Simulation summary

fluorine transfer to the surface (SiF4* → SiF3* + F*) on tetragonal WSi2(112) with Si termination and an initial Si adatom density of 14.5 nm⁻² (1.24 nm² cell) was studied in rev-vdW-DF2 (remark: the barrier may be far too high, as the path may not begin at the reactant's lowest pose; the search may have missed a lower arrangement of the layer; DFT didn't follow the whole path), where its Si–F distance in the transition state, breaking bond equals 1.84 angstrom, its modulus of the imaginary harmonic frequency of the transition structure on a rigid slab equals 62 cm-1, its Bader charge on the adsorbate in the transition state (net) equals -0.60 e and its zero-point energy correction to the forward activation energy equals -0.04 eV.
Within rev-vdW-DF2, the reaction SiHF2* → SiHF* + F* on Si-terminated ZrSi2(021) (axes c < a < b) is found to have a Si–F distance in the transition state, breaking bond of 2.52 angstrom, a modulus of the imaginary harmonic frequency of the transition structure on a rigid slab of 169 cm-1, a Bader charge on the adsorbate in the transition state (net) of -0.94 e and a zero-point energy correction to the forward activation energy of -0.05 eV.